First-principles data

Q: What does LAK on r2SCAN geometries give for a Zn atom (bonded to 5 O; to 4 O without the defect; 3.52 Å from the defect) at interstitial H (charge +1; as a hydroxyl; nearest metals Zn at 2.5 Å, Ga at 2.5 Å, Zn at 2.5 Å, Ga at 2.7 Å and Zn at 3.0 Å) in low-density a-InGaZnO$_{4}$ model with ρ = 5.53 g·cm⁻³ (remark: such values missed their lab check; a learned potential made the glass)?
A: The ⁶⁷Zn quadrupolar coupling constant C_Q is -14.7 MHz.

Q: What does r2SCAN give for a Zn atom (bonded to 6 O; to 5 O without the defect; 2.51 Å from the defect) at interstitial H (charge -1; as a hydroxyl; nearest metals Zn at 2.5 Å, Zn at 2.5 Å, Zn at 2.6 Å, Ga at 2.7 Å and In at 2.8 Å) in amorphous In-Ga-Zn-O (In:Ga:Zn = 1:1:2) (remark: such values missed their lab check; a learned potential made the glass; metals trap two of the electrons, and in HSE06 such forms are almost never as stable as charge +1; includes a lasting rearrangement of the glass)?
A: The ⁶⁷Zn quadrupolar coupling constant C_Q is 19.4 MHz and the η$_{Q}$ is 0.38.

Task: estimate the HSE06 on r2SCAN geometries result for a Zn atom (bonded to 4 O at 1.91 to 2.19 Å) in a-In-Zn-O (cation ratio In:Zn = 1:3) (pristine, quenched model 4) (remark: such values missed their lab check; a learned potential made the glass).
Answer: ⁶⁷Zn quadrupolar coupling constant C_Q -27.9 MHz